First-principles data

r2SCAN+rVV10 gives CuGeAsTe (R3m) a volume of 24 Å³ per atom.

DFT (r2SCAN) predicts that GeSeS (P1̄) has an electronic permittivity by r2SCAN of 5.47.

DFT (r2SCAN) gives Ag₂CaGeSe₄ (I4̄2m) a calculated band gap of 1.1 eV.

hybrid DFT (HSE06) gives La₃As₅O₁₂ (R3) a net magnetic moment of 0.0 μB per atom.

DFT (r2SCAN) predicts that Be₁₃C₅N₂ (I4̄m2) has a net magnetic moment of 0.0 μB per atom.

DFT (r2SCAN) predicts that Co₇Ge₄ (Cm) has a calculated band gap of 0.0 eV.

DFT (r2SCAN) gives the (101) face of Re₅WSc₃ (Imma) a work function of 3.0 eV.

HSEsol predicts that Ta₈Cs₈Si₈TeS₃₉ (P1) has a calculated band gap with spin-orbit coupling of 1.59 eV, a density of 4.12 g/cm³ and an energy above competing phases of 21 meV/atom.

r2SCAN+rVV10 predicts that 2H-vanadium ditelluride has a formation energy of -0.4 eV per atom.

DFT (r2SCAN) gives Cu₂AgO₄ (P2₁/c) (remark: the magnetic order is undecided) a largest atomic moment of 0.20 μB, a magnetisation of 0.13 T, a size of the spin polarisation at Fermi level of 27 % and a lead of parallel spins over the best other order of 1 meV per magnetic atom.

DFT (r2SCAN) predicts that Pm₃₁CaN₃₁S (I4mm) has a volume of 17 Å³ per atom.

DFT (r2SCAN) predicts that Ti₄N₅ (I4/m) has a mean surface energy of the equilibrium shape of 1.33 J/m², a share of the equilibrium shape on its main form of face of 52 %, a flatness of the equilibrium shape of 1, an elongation of the equilibrium shape of 1.02, a sphericity of the equilibrium shape of 0.85 and a formation energy of a 5 nm particle of -1.606 eV per atom.

DFT (r2SCAN) predicts that CoFe₃Si₄ (R3) has a density of 6.51 g/cm³, an energy above competing phases of -2 meV/atom, a cohesive energy of 5.01 eV/atom and a states at Fermi level of 0.40 per eV per atom.

DFT (r2SCAN) gives a neutral N vacancy (V_N) in ZrSi₂N₄ (P3̄m1) a change of the net moment by a vacancy of 0.00 μB.

hybrid DFT (HSE06) predicts that ZnAc₂O₄ (P4₂/ncm) has a volume of 15 Å³ per atom.

DFT (r2SCAN) predicts that the (331) face of FeTcV₂ (Fm3̄m) has a surface energy of 2.9 J/m².

the study of a defect (r2SCAN+rVV10, against HSE06's band edges, with one trapped carrier's self-interaction removed) predicts that substitutional Li on the Mg site (Li_Mg) in Mg₄TeSe₃ (I4̄2m) has a defect's formation energy in mid-gap, under the growth that favours it of 0.69 eV.

DFT (r2SCAN) predicts that BiAlB₂O₆ (R3̄) has a net magnetic moment of 0.0 μB per atom.

DFT (r2SCAN) predicts that the (11-22) surface of Mn5Ge3 (P63/mcm) has a work function of 4.3 eV.

r2SCANh predicts that RhPrTe (F4̄3m) (remark: 4f levels left out) has a calculated least direct gap of 1.52 eV and a calculated band gap with spin-orbit coupling of 1.27 eV.

r2SCAN+rVV10 predicts that MgLi₂GeSe₄ (P2₁) has a bulk modulus of 35 GPa.

hybrid DFT (HSE06) gives Bi₂Ba₂O₅ (P2₁/c) a formation energy of -1.9 eV per atom.

DFT (r2SCAN) gives Ti4Au4C3 (R-3m) a density of 11.24 g/cm³, an energy above competing phases of -5 meV/atom, a cohesive energy of 5.70 eV/atom and a states at Fermi level of 0.28 per eV per atom.

r2SCAN+rVV10 predicts that BeMgSe₂ (I4̄2d) has a density of 3.76 g/cm³, an energy above competing phases of 53 meV/atom and a cohesive energy of 3.93 eV/atom.

an optimally tuned hybrid (PBE-based, with a spin-orbit correction) predicts that SrCuSbS3 (Pmn21) has a calculated excess of the least direct gap over the band gap, by the optimally tuned hybrid of 0.00 eV.

DFT (r2SCAN) gives Ni2Pt7 (I4/mmm) a bulk modulus of 254 GPa.

DFT (r2SCAN) gives Cu in dilute solid solution in Mo₂Si (I4/mcm) a heat of solution of Cu of 0.86 eV, a heat of solution of Cu at saturation of 0.86 eV, a change of volume by one atom of Cu of -0.1 Å³ and an excess of the heat at saturation over that from the element of 0.00 eV.

DFT (r2SCAN) gives Cd₃SeS₂ (Immm) a density of 6.28 g/cm³, an energy above competing phases of 95 meV/atom and a cohesive energy of 2.64 eV/atom.

DFT (r2SCAN) predicts that the (101) face of KBa₂O₅As (I4/mcm) has a surface energy of 0.6 J/m².

r2SCAN+rVV10 gives CdHg₁₄Te₁₅ (Pm) a volume of 39 Å³ per atom.

DFT (r2SCAN) predicts that the (10-2) surface of Ba2Sr3O(O2)4 (C2/m) has an ionization potential of 4.5 eV.

B3LYP gives IrPt₇O₁₅F (P3₂) a density of 12.27 g/cm³ and an energy above competing phases of 126 meV/atom.